## SiO2 on (11-20) 4H-SiC, Si atom (bonded to 1 O at 1.65 Å and 3 C at 1.84 to 1.89 Å; 1.9 Å from the defect's centre; 0.8 Å into the 4H-SiC from the interface) at a C dangling bond (backed by three Si) (charge 0; spin moment 1 μB; 0.9 Å into the 4H-SiC from the interface) in a stack
hybrid DFT (HSE06) results
remark: one small model of the interface
ground-state intrinsic atomic orbital (IAO) charge on the silicon atom: 1.27 e

## β-Si3N4(0001) terminated with 6.0 NH2 and 6.0 NH groups per nm², reaction N-H* + Hf(NMe2)4 → N-Hf(NMe2)3* + HNMe2 (first ligand exchange), surface cell area 1.50 nm²
transition-state theory on ωB97M-V//r²SCAN+rVV10 results
remark: r2SCAN+rVV10 missed its lab check on barriers
log₁₀ of the first-order rate constant for reaction from the adsorbed state, in s⁻¹, at 100 °C: 2.6
log₁₀ of the first-order rate constant for reaction from the adsorbed state, in s⁻¹, at 200 °C: 4.7
log₁₀ of the first-order rate constant for reaction from the adsorbed state, in s⁻¹, at 300 °C: 6.1
log₁₀ of the first-order rate constant for reaction from the adsorbed state, in s⁻¹, at 400 °C: 7.1

## clean Cu(111), reaction C2H5O* → C2H5* + O* at a full inhibitor layer of ethanol (bound by EtOH → C2H5O* + ½ H2; 4.7 per nm²), 1.48 nm² surface unit cell
r²SCAN+rVV10 results
dTS(O–C) of the bond cleaved in the reaction: 2.08 Å
lower bound on the imaginary frequency along the reaction coordinate at the transition state: 468 cm^-1

## gaseous BCl3(NH3), name: amminetrichloroboron
ωB97X-D3(BJ) results
charge on the B atom from Hirshfeld population analysis (HPA): 0.08 e
Hirshfeld charge q(Cl) per atom: -0.17 e
Hirshfeld charge on the NH3 ligand: 0.43 e

## amorphous InGaZnO_x (In/Ga/Zn molar ratio 2/1/2), O atom (neighbours Zn at 1.97 Å (which has 3 O), Zn at 2.00 Å (4 O), Zn at 2.00 Å (5 O), In at 2.29 Å (5 O); 2.99 Å from the defect) at an O vacancy holding one H (charge +1; as H on metal; the missing O was bonded to 1 In, 1 Ga and 1 Zn; nearest metals Ga at 1.8 Å, Zn at 1.9 Å, In at 2.2 Å, In at 3.5 Å and Ga at 3.5 Å)
LAK on r²SCAN geometries results
remark: such values missed their lab check; a learned potential made the glass
¹⁷O quadrupole coupling C_Q (eQV_zz/h): -3.23 MHz
asymmetry parameter of the nuclear quadrupole interaction: 0.62

## shorted ferroelectric capacitor with P4mm PbTiO3(001) meeting the terminal Rh plane of RhAl(001) at both interfaces, tFE = 17 cation layers, TiO2-terminated, RhAl (CsCl type) strained to the FE lattice, sharp interfaces, single domain
r²SCAN+rVV10 results
remark: not checked against measurements; the electrode is strained by up to 7.8%; carriers spilled into the film in r2SCAN+rVV10, so barriers and fields reflect a pinned band edge, not the interface
out-of-plane polarization of the mid-film structure, evaluated at zero field: 74.8 μC/cm²
displacement field D in the middle of the film: 72.8 μC/cm²

## reaction HCl + Si(OH)3(OGa(OH)2(H2O)) → Si(OH)4 + GaCl(OH)2(H2O) in aqueous solution, undissociated species, c = 1 mol/L, pure H2O as implicit solvent only
PBE0-D3(BJ)/SMD//B3LYP-D4 results
remark: checked against only a few measurements
ΔG_rxn at 25 °C: -55.8 kJ mol⁻¹

## amorphous Al2O3 film surface with an areal OH density of 7.2/nm², reaction O-H* + Ta(NMe2)5 → O-Ta(NMe2)4* + HNMe2 (Ta(NMe2)5 = pentakis(dimethylamido)tantalum), 1.11 nm² surface unit cell
r²SCAN+rVV10 results
remark: one patch of a glass that a learned potential made; other bonds change too; the slab has a lower form
bond distance of the new Ta-O bond in the final state: 1.88 Å

## Si at the bcc Mo Σ11 (332)[1-10] symmetric tilt boundary, replacing Mo at the most open boundary site, coverage of one solute atom per 0.93 nm²
DFT (r2SCAN) results
remark: this method missed its lab check
energy change on moving the solute from a substitutional site in bulk Mo to the segregation site: 0.05 eV

## Σ3 (110) twist grain boundary in bcc Ta
DFT (r2SCAN) results
maximum interstitial hole radius (hole center to nearest nucleus): 1.93 Å

## Si (elemental silicon), Al substitutional adjacent to an interstitial O atom, 0 charge state, S = 1/2, symmetry close to Cs
r²SCAN on HSE06 geometries results
remark: this charge is never the stable one; probably depends on the cell's size; sensitive to the k-mesh
integrated spin density summed over all Al sites: 0.09 electrons
integrated spin density summed over all O sites: 0.02 electrons
integrated spin density summed over all Si sites: 0.89 electrons

## amorphous In-Zn oxide (In:Zn = 1:5), Zn atom (bonded to 4 O; 3.30 Å from the defect) at an O vacancy holding two H (charge +2; as one H on metal and a hydroxyl; the missing O was bonded to 1 In and 3 Zn; nearest metals Zn at 1.9 Å, Zn at 2.2 Å, In at 2.3 Å, Zn at 2.8 Å and Zn at 3.1 Å)
LAK on r²SCAN geometries results
remark: such values missed their lab check; a learned potential made the glass
zinc-67 quadrupolar coupling C_Q: 25.9 MHz